Calculated properties

DFT-PBEsol predicts that the CsCl-type RuAl Σ3 (112)[1-10] symmetric tilt boundary with Ta replacing Al (1.15 solute atoms per nm²) (remark: not checked against measurements) has a segregation energy relative to the equivalent site in bulk RuAl (negative if bound), most stable site of -0.20 eV.